First-principles data

PET-OMAD-S (machine-learned potential) run on Pb4Sn4S4TeSe3 in I4/mmm (remark: doubtful: the cell and its end members may not have kept one structure) finished: alloy formation enthalpy from the P4/mmm parent compounds PbSnSSe and PbSnSTe = 0.801 meV/atom